Calculated properties

At the r2SCAN level, ordered ReSe0.5S1.5 (P-1, #2) shows a net spin moment of 0.00 Bohr magnetons per atom. At the r2SCAN level, Sc2NCl (R-3m, #166) shows a net spin moment of 0.00 Bohr magnetons per atom. At the r2SCAN level, YPaPt4 (Amm2, #38) shows a net spin moment of 0.00 Bohr magnetons per atom. According to r2SCAN+rVV10, Sn2As2Te5 (P-3m1, #164) has a net spin moment of 0.00 Bohr magnetons per atom. According to r2SCAN, Li3WO3N (Pc) has a net spin moment of 0.00 Bohr magnetons per atom. At the r2SCAN+rVV10 level, AlSbI5 (C2, #5) shows a net spin moment of 0.00 Bohr magnetons per atom. At the r2SCAN+D4 level, GaTeI (Pnnm, #58) shows a net spin moment of 0.00 Bohr magnetons per atom. At the r2SCAN level, Ti5Sn3S (P6_3/mcm, #193) shows a net spin moment of 0.00 Bohr magnetons per atom.